Calculated properties

* zinc-blende GaAs (F-43m), S on As's site next to a vacancy of Ga, charge -1, spin 1/2, about Cs symmetry, nucleus: Ga with 4 As at 2.46 to 2.50 Å, 2.47 Å from the atom with the most spin, mean of 2 alike: HSE06 hybrid DFT (remark: the isotropic part lacks core polarization) smallest-magnitude principal value of the ⁶⁹Ga hyperfine tensor 16.4 MHz, gallium-69 hyperfine parameter along the principal axis of second-strongest coupling 19.3 MHz, largest-magnitude principal value of the ⁶⁹Ga hyperfine tensor 51.1 MHz
* atomic N on C$_{2}$H$_{5}$-precovered Ru(0001) (4.9 C$_{2}$H$_{5}$/nm²), A = 1.02 nm²: r2SCAN+rVV10//rev-vdW-DF2 (remark: the same calculation in rev-vdW-DF2 missed its lab check on clean surfaces; the layer has a lower arrangement that the search missed; the search may have missed a lower arrangement of the layer) formation energy ΔE$_{f}$ with respect to gaseous NH$_{3}$ and H$_{2}$ -0.30 eV, adsorption energy difference from the bare surface (positive if weaker) 0.08 eV
* SiH3(NMe2) adsorbed on β-Si3N4(0001) with 6.0 Cl and 6.0 NH per nm², molecular adsorption, coverage 0.67 nm⁻²: HSE06-D3//r2SCAN+rVV10 (remark: not checked against measurements) adsorption energy E$_{ads}$ (negative = exothermic) -0.38 eV
* breaking by OH⁻, in water, of the Ge-Ge bond of a corner GeH-Ge on a ten-atom germanium cage capped with H (a (111)-face cluster model of germanium), extra explicit H2O: 3, etchant: 1 mol/L, pathway: direct, no adduct: ωB97M-V/C-PCM//B3LYP-D4 (remark: this method missed its lab check; no saddle was found, so a constrained structure stands in for it) Gibbs energy at 25 °C of transition state 1 (Ge–O formation with Ge–Ge scission) with respect to the infinitely separated reactants 77.1 kJ/mol
* Si dangling bond (backed by two N and one O) with an added OH near the Si$_{2}$N$_{2}$O/Si(001) interface, 3.4 angstroms inside the Si$_{2}$N$_{2}$O (amorphous) from interface 2: HSE06 hybrid DFT (remark: one site in one model; the site was built around H, so may be tight; a lower structure may be missing; the passivant also bonds to other atoms; not checked against measurements) reaction energy for passivation exchanging atoms with gas-phase O$_{2}$ and H$_{2}$, Fermi level at mid-gap of Si, exothermic negative -3.07 eV, defect passivation energy with H$_{2}$O as the reactant and 1/2 H$_{2}$ as the byproduct (Fermi energy at the center of the silicon bandgap, negative if exothermic) -0.46 eV
* bare (110) surface of RuO$_{2}$, ordered monolayer of the alcohol C4H10O (R-OH → RO* + H*, R = butyl, H* on a surface anion), coverage 3.4 molecules nm⁻², 2 per surface cell: BEEF-vdW on rev-vdW-DF2 geometries (remark: not checked against measurements; r2SCAN+rVV10's magnetism here may be an artefact; without spin, though the layer may be magnetic) grafting energy per molecule from the vapour onto the ungrafted surface (favourable when negative) -1.45 eV
* 4H-SiC, P$_\text{C}$–N$_\text{C}$ center, lowest formation energy configuration for each q: HSE06 hybrid DFT (remark: not checked against measurements) lowest principal elastic dipole moment at charge +1 and E$_{F}$ = E$_{v}$ (positive sign: defect expands the lattice) 11.2 eV, elastic dipole tensor, middle principal component, q = +1, E$_{F}$ at VBM, positive if the defect expands the lattice 13.4 eV, largest principal elastic dipole component, q = +1, Fermi level referenced to and set at the VBM (positive sign for lattice dilation) 16.7 eV
* ordered Hf$_{0.5}$Zr$_{0.5}$O$_{2}$ (Pc), Al$_\text{Hf}$, net spin moment: 1 μB for charge 0, 0 μB for charge -1: HISS (remark: the same atoms are lower as another defect; such barriers missed their lab check, and real ones can be far lower) classical e⁻ capture barrier (CCD curve crossing, q$_{initial}$ = 0) 2.00 eV, Marcus-theory energy barrier to electron capture, initial charge 0 1.68 eV
* Mo$_{3}$Si (Pm-3n), He$_\text{i}$, He partial pressure 1 bar, compound phases not considered: PBEsol on rescaled r2SCAN geometries (remark: not checked against measurements) log10 of the equilibrium concentration of dissolved He in atoms per host atom at 100 °C -79.6, log10 of the equilibrium concentration of dissolved He in atoms per host atom at 400 °C -46.9, log10 of the equilibrium concentration of dissolved He in atoms per host atom at 800 °C -31.7
* hydroxylated monoclinic ZrO$_{2}$(-111) surface (4.5 bridging OH/nm²), Cl atom (bonded to 2 F, and to O of the surface) of intact adsorbed ClF3, adsorbed at a surface density of 0.75 × 10¹⁴ per cm²: r2SCAN ΔSCF on r2SCAN+rVV10 geometries (remark: not checked against measurements; at best metastable, as a reacted form is lower; less sure, as electrons probably drifted into a level that the hole pulls down) chlorine 2p3/2 core-electron binding energy shift (ΔCEBE) from Cl bonded to 3 F in gaseous ClF$_{3}$ -4.68 eV, electronic relaxation part of the chlorine 2p3/2 XPS shift, referenced to Cl attached to 3 F in ClF$_{3}$ vapour -3.02 eV
* zinc-blende CdTe (F-43m), P$_\text{Te}$–As$_\text{Te}$ center, charge +1, Cs symmetry, local vibrational mode: the highest of 4, mainly a stretch of As-P: RPBE at r2SCAN's lattice harmonic mode frequency ω (64-site supercell, Brillouin zone sampled at one point) 352 cm⁻¹
* near-interfacial V_O defect with one S atom added, a-Al$_{2}$O$_{3}$ on a-InGaZn$_{4}$O$_{7}$, 0.2 angstroms inside the Al$_{2}$O$_{3}$ (amorphous) from interface 1: HSE06 hybrid DFT (remark: one site in one model; a metastable level; the passivant doesn't stay bonded at the defect; includes a wider rearrangement of the stack; this method missed its lab check) ε(+6/+4) − E$_{VBM}$, a-InGaZn$_{4}$O$_{7}$ 1.72 eV
* diamond cubic Si (Fd-3m), S on Si's site next to Se on Si's site, charge +1, spin 1/2, about C3v symmetry, nucleus: Si with 1 S at 2.29 Å and 3 Si at 2.33 to 2.36 Å, with the most spin, mean of 3 alike: DD-PBE0 on HSE06 geometries (remark: probably depends on the cell's size; sensitive to the k-mesh; the isotropic part lacks core polarization) isotropic hyperfine interaction with the ²⁹Si nucleus -15.4 MHz, axial component b of the ²⁹Si hyperfine tensor (A∥ = a + 2b) -5.54 MHz
* the reaction HCOOH* → CHOH* + O* on Mo(110) precovered with 2.3 acac per nm², 1.75 nm² cell, acac: acetylacetonate: rev-vdW-DF2 (remark: this method missed its lab check on clean surfaces' barriers; the layer has a lower arrangement that the search missed; the clean surface's cell may differ in width) transition-state energy relative to that on the clean surface, both referenced to the gas phase 0.24 eV
* monoclinic HfO2 (P21/c), Br on O's site, charge +2, spin 1/2, on the O site with 3 Hf at a mean 2.08 Å, about C1 symmetry, nucleus: O with 3 Hf at 2.09 to 2.16 Å, 4.42 Å from the atom with the most spin: r2SCAN on HSE06 geometries (remark: this charge is never the stable one; in a test radical the isotropic part was over 25% off the all-electron value) Fermi contact hyperfine coupling a$_{iso}$ of ¹⁷O -6.73 MHz, anisotropic part b of the ¹⁷O hyperfine interaction (A∥ = a$_{iso}$ + 2b) -6.14 MHz
* short-circuited CoSi$_{2}$/o-Hf$_{0.5}$Zr$_{0.5}$O$_{2}$/CoSi$_{2}$ heterostructure (polar Pca2_1 phase, Si-terminated electrodes, all layers (001)-oriented), 8 cation planes thick, ordered alloy, fluorite-type CoSi2 strained to fit the film, abrupt single-domain model, polarization counted from cubic fluorite, with 1/2 H added for each outermost cation at its top interface, polarized away from the top interface: RPBE on r2SCAN+rVV10 geometries (remark: not checked against measurements; the electrode is strained by up to 5.1%; includes any change in the interface's reconstruction) change in total energy upon H addition to the stoichiometric interface, vs. H$_{2}$ at 0 K, uncorrected -0.24 eV per H added
* a single Ag adatom on Nb(110): transition-state theory on RPBE with r2SCAN+rVV10's prefactor (remark: the same calculation in r2SCAN+rVV10 missed its lab check on barriers) jump rate per path along the easiest diffusion direction at 25 °C 4.1e+08 s⁻¹, jump rate per path along the easiest diffusion direction at 100 °C 2e+09 s⁻¹, jump rate per path along the easiest diffusion direction at 250 °C 1.2e+10 s⁻¹, jump rate per path along the easiest diffusion direction at 400 °C 3.1e+10 s⁻¹
* OH-terminated amorphous SiO$_{2}$ (4.1 OH nm⁻²), band of the torsion of CH3 bonded to C (mixed with the Hf-N stretch of N bonded to two C and Hf; one mode per cell) at the reacting site after the step (O)2Hf(NEtMe)2* + H2O → (O)2Hf(NEtMe)(OH)* + HNEtMe (earlier: Hf(NEtMe)4 binds at O-H and loses NEtMe as HNEtMe, then the grafted group loses NEtMe as HNEtMe to another O-H), simulation cell of 1.5 nm²: DFT (PBEsol) (remark: not checked against measurements; one small patch, and a learned potential made the glass; the product may have lower forms) IR intensity per cell with the field normal to the surface 1.1 km/mol
* rutile TiO$_{2}$ (P4$_{2}$/mnm), V$_\text{Ti}$, spin state with total moment 0 μB for defect charge -2 and 1 μB for defect charge -3, metastable form of the defect at charge -3: DD-r2SCAN (remark: one charge is never the lowest (negative U); depends on the cell's size; such values missed their lab check) vertical absorption energy for exciting an electron from the defect at charge -3 to the conduction band 1.34 eV
* wurtzite GaN with Be on 16.7% of the cation sites and Hf on 16.7% of the cation sites, stress-free, one quasi-random Ga32Be8Hf8N48 cell, single domain: DFT (PBEsol) (remark: the same calculation in r2SCAN+rVV10 missed its lab check) piezoelectric coefficient d$_{33}$ 11.2 pm/V, piezoelectric coefficient d$_{31}$ -4.5 pm/V, piezoelectric coefficient d$_{15}$ -2.5 pm/V, effective piezoelectric coefficient d33,f of a clamped film along c 7.28 pm/V
* an O vacancy with added 2 F near the interface of amorphous La2O3 on amorphous SiO2, 1.8 Å into the amorphous La2O3 from interface 1: HSE06 hybrid DFT (remark: one site in one model; the defect moves or rebonds away from this site; a lower structure may be missing; includes a wider rearrangement of the stack; not checked against measurements) defect passivation energy, F$_{2}$ molecule reference, mid-gap Fermi level of amorphous La$_{2}$O$_{3}$ (negative = energy released) -8.49 eV, reaction energy of defect + 2 HF → passivated defect + H$_{2}$ (negative if exothermic), Fermi level at mid-gap of amorphous La$_{2}$O$_{3}$ -2.68 eV
* (100)-oriented β-ZrF$_{4}$ surface, reaction Zr* + F* + CH3COOH(g) → Zr(CH3COO)* + HF(g) at a top Zr atom (originally bonded to 6 F), cell area 1.54 nm²: rev-vdW-DF2//r2SCAN+rVV10 (remark: not checked against measurements) reaction energy for uptake of the ligand -0.52 eV
* neutral complex [Ti(NH$_{3}$)(OH)$_{4}$(H$_{2}$O)] in water, six-coordinate, distorted octahedral, singlet spin state: B3LYP-D4/C-PCM with no outer waters titanium–nitrogen bond distance for the ammine ligand 2.304 Å, minimum titanium–oxygen bond length to an OH ligand 1.852 Å, maximum Ti–OH bond distance 1.882 Å, Ti–O(water) bond distance 2.524 Å
* cubic Y2O3 (Ia-3), Sb on Y's site, on the Y site with 6 O neighbours at a mean 2.28 Å, net spin 0 μB at charge 0 and 1 μB at charge -1, in a metastable form at charge -1: HSE06 hybrid DFT (remark: one charge is never the lowest (negative U); the host also self-traps holes; such values missed their lab check) emission FWHM at 0 K for hole capture in charge state -1 0.48 eV